Simulation summary

Ca5Si2N6 (C2/m), at 600 K | r2SCAN | lattice thermal conductivity within one 100 nm grain (a) 1.6 W/(m K) | lattice thermal conductivity within one 100 nm grain (b) 1.3 W/(m K) | lattice thermal conductivity within one 100 nm grain (c) 1.4 W/(m K)
tetragonal CeMg2H7 (P41212, tetragonal), at 300 K | r2SCAN | lattice thermal conductivity within one 100 nm grain (a) 4.1 W/(m K) | lattice thermal conductivity within one 100 nm grain (b) 4.1 W/(m K) | lattice thermal conductivity within one 100 nm grain (c) 3.4 W/(m K)
triclinic Cu2AuF8 (P-1, triclinic), at 300 K | r²SCAN+rVV10 | lattice thermal conductivity within one 100 nm grain (a) 2.5 W/(m K) | lattice thermal conductivity within one 100 nm grain (b) 2.6 W/(m K) | lattice thermal conductivity within one 100 nm grain (c) 2.2 W/(m K)
monoclinic CrP2O8 (C2/c, monoclinic), at 300 K | r2SCAN | lattice thermal conductivity within one 100 nm grain (a) 6.9 W/(m K) | lattice thermal conductivity within one 100 nm grain (b) 4.7 W/(m K) | lattice thermal conductivity within one 100 nm grain (c) 2.9 W/(m K)